DFT results

[DFT (PBEsol)] Cu2 Ga1 Mn1 Te4 in I-4, No. 82, +1.6% biaxial strain in the (001) plane, other dimensions held: density of states within about 0.2 eV of the Fermi level = 0.318 states/eV per atom, spin polarisation near the Fermi level = 97.79 %, largest spin moment on one atom = 3.844 μB, energy relative to the unstrained cell = 4.756 meV/atom, mean in-plane stress, positive in tension = 1.720 GPa
[DFT-LDA] ReSTe in P-6m2: density of states within about 0.2 eV of the Fermi level = 0.886 states/eV per atom
[DFT (PBEsol)] Al1 C3 Hf5 Si1 in R3m, No. 160, +2% biaxial strain in the (0001) plane, other dimensions held: density of states within about 0.2 eV of the Fermi level = 0.312 states/eV per atom, mean in-plane stress, positive in tension = 7.755 GPa
[revPBE] Bi1 O6 Rb1 Ru2 in P4/mmm, No. 123: density of states within about 0.2 eV of the Fermi level = 0.472 states/eV per atom
[DFT (PBEsol)] Ge1 Si1 Ti2 in Pmmm, No. 47, -3% uniaxial strain along [001], other dimensions held: density of states within about 0.2 eV of the Fermi level = 0.570 states/eV per atom, energy relative to the unstrained cell = 5.591 meV/atom, uniaxial stress, positive in tension = -3.991 GPa
[DFT (PBEsol)] Ag2 Al1 Co1 in Fm-3m, No. 225 (remark: doubtful): density of states within about 0.2 eV of the Fermi level = 1.176 states/eV per atom, mean Fermi velocity = 2.646 10⁵ m/s, spin polarisation near the Fermi level = -69.06 %
[DFT (PBE)] Mo3 N4 Nb1 in P-6m2, No. 187, -2% biaxial strain in the (10-10) plane: density of states within about 0.2 eV of the Fermi level = 0.335 states/eV per atom
[PW91] diamond-cubic Ge: density of states within about 0.2 eV of the Fermi level = 0.027 states/eV per atom
[rSCAN] Cu1 Ni1 Rh1 in I4mm, No. 107, +2% biaxial strain in the (001) plane: density of states within about 0.2 eV of the Fermi level = 0.945 states/eV per atom, mean Fermi velocity = 3.523 10⁵ m/s, spin polarisation near the Fermi level = -58.20 %, largest spin moment on one atom = 0.824 μB
[DFT (PBE)] Ge3 S2 Se4 in P3m1, No. 156 (remark: doubtful): density of states within about 0.2 eV of the Fermi level = 0.187 states/eV per atom
[r2SCAN meta-GGA] C1 Ge1 Pb2 in P3m1, No. 156, at 8 GPa: density of states within about 0.2 eV of the Fermi level = 0.292 states/eV per atom
[DFT (PBE)] Fe1 N1 S2 Sr1 in P4/mmm, No. 123: density of states within about 0.2 eV of the Fermi level = 0.760 states/eV per atom, spin polarisation near the Fermi level = -58.54 %, largest spin moment on one atom = 1.613 μB
[DFT (PBE)] TiIrO4 in I-4m2, +2% uniaxial strain along [110]: density of states within about 0.2 eV of the Fermi level = 0.622 states/eV per atom, energy relative to the unstrained cell = 2.242 meV/atom, uniaxial stress, positive in tension = 2.910 GPa
[vdW-DF-C09] Co1 Mn1 Y1 in Imma, No. 74: density of states within about 0.2 eV of the Fermi level = 1.038 states/eV per atom, spin polarisation near the Fermi level = -9.15 %, largest spin moment on one atom = 2.084 μB
[rSCAN] Pt1 Ru1 W2 in Pmm2, No. 25: density of states within about 0.2 eV of the Fermi level = 0.747 states/eV per atom, mean Fermi velocity = 4.379 10⁵ m/s
[DFT (PBE)] Cu1 Ga1 O2 in P3m1, No. 156: density of states within about 0.2 eV of the Fermi level = 0.424 states/eV per atom, mean Fermi velocity = 1.277 10⁵ m/s, largest spin moment on one atom = 0.000 μB
[DFT (PBEsol)] Cr1 N2 Zr1 in P4/mmm, No. 123: density of states within about 0.2 eV of the Fermi level = 0.350 states/eV per atom, mean Fermi velocity = 5.841 10⁵ m/s, spin polarisation near the Fermi level = 15.49 %, largest spin moment on one atom = 2.540 μB
[DFT-LDA] Nb1 Te2 in R3m, No. 160, on the lattice of MoTe2: density of states within about 0.2 eV of the Fermi level = 1.052 states/eV per atom, mean Fermi velocity = 2.146 10⁵ m/s
[PW91] C1 Nb1 in P-6m2, No. 187, on the lattice of NbN: density of states within about 0.2 eV of the Fermi level = 0.702 states/eV per atom
[r2SCAN meta-GGA] Al2 Cu1 Ni1 in P4/mmm, No. 123, +1% uniaxial strain along [001]: density of states within about 0.2 eV of the Fermi level = 0.210 states/eV per atom, mean Fermi velocity = 9.560 10⁵ m/s, energy relative to the unstrained cell = 0.326 meV/atom, uniaxial stress, positive in tension = 0.802 GPa
[DFT (PBEsol)] cubic Laves phase LaAl2 in Fd-3m, No. 227: density of states within about 0.2 eV of the Fermi level = 0.641 states/eV per atom, melting point = 1668 K [measured: melting point = 1405 °C]
[DFT (PBEsol)] hexagonal close-packed Lu: density of states within about 0.2 eV of the Fermi level = 1.631 states/eV per atom, mean Fermi velocity = 3.102 10⁵ m/s
[DFT-LDA] Mo2 O3 S3 in C2/m, No. 12, at 7.5 GPa: density of states within about 0.2 eV of the Fermi level = 0.335 states/eV per atom
[DFT (PBEsol)] N2 Ti1 W3 in Imm2, No. 44: density of states within about 0.2 eV of the Fermi level = 0.363 states/eV per atom
[revPBE] Co3Cu4Ga in P3m1: density of states within about 0.2 eV of the Fermi level = 0.580 states/eV per atom, spin polarisation near the Fermi level = -44.76 %, largest spin moment on one atom = 1.614 μB
[PBE+D3(BJ)] Be1 Mg1 in P-6m2, No. 187, at 8 GPa: density of states within about 0.2 eV of the Fermi level = 0.216 states/eV per atom
[DFT-LDA] Al1 As2 Cl2 Nb1 in P2/m, No. 10: density of states within about 0.2 eV of the Fermi level = 0.483 states/eV per atom
[DFT (PBE)] Au4 Bi1 Pb1 in F-43m, No. 216, -1.6% biaxial strain in the (001) plane: density of states within about 0.2 eV of the Fermi level = 0.349 states/eV per atom, mean in-plane stress, positive in tension = -0.926 GPa
[r²SCAN+rVV10] Se1 Te3 W1 Zr1 in P3m1, No. 156: density of states within about 0.2 eV of the Fermi level = 0.249 states/eV per atom
[rVV10] Ge1 Si2 Sn1 in P3m1, No. 156, -4.5% biaxial strain in the (0001) plane, other dimensions held: density of states within about 0.2 eV of the Fermi level = 0.290 states/eV per atom, energy relative to the unstrained cell = 46.65 meV/atom, mean in-plane stress, positive in tension = -7.236 GPa
[RPBE] Ge1 Si1 Ta1 Zr1 in Pm, No. 6: density of states within about 0.2 eV of the Fermi level = 0.501 states/eV per atom
[DFT-LDA] Cu1 Pt1 in P3m1, No. 156: density of states within about 0.2 eV of the Fermi level = 0.531 states/eV per atom